Simulation summary

Q: What does r2SCAN give for W$_{3}$Au (Pm$\bar{3}$n)?
A: The volume is 16.0 Å³ per atom.

Q: What does LDA give for Cu$_{2}$ZnPbS$_{4}$ (I$\bar{4}$2m)?
A: The DOS within ~0.2 eV of E$_{F}$ is 0.282 states/eV per atom.

Q: What does r2SCAN give for ScFeC$_{2}$ (Amm2)?
A: The DOS within ~0.2 eV of E$_{F}$ is 0.481 states/eV per atom, the mean Fermi speed is 2.691 10⁵ m/s, the electron spin polarization in an energy window around E$_{F}$ is -53.20 % and the maximum spin magnetic moment on a single atom is 1.694 μ_B.

Q: What does r2SCAN give for HfZrSn$_{2}$As$_{2}$ (I$\bar{4}$m2)?
A: The mass per unit volume is 8.425 g/cm3, the mean NN distance is 2.787 angstrom, the lattice parameter a is 7.823 angstrom and the cell length c is 16.93 angstrom.

Task: estimate the HSEsol result for a 2D form of In$_{2}$BrI.
Answer: calculated band gap 1.25 eV

Q: What does PBEsol give for Be1 Cd2 Hg1 Te4 (Cm)?
A: The volume is 30.9 Å³ per atom.

Task: estimate the HSE06+D3 result for BSeS (P$\bar{1}$).
Answer: volume 24.6 Å³ per atom

Task: estimate the DD-RSH-CAM result for SbGaO3 (P4mm).
Answer: calculated band gap 2.49 eV